When Ag6STeCl2 (space group C2) is calculated with PBE, the volume per atom is 25 Å³/atom.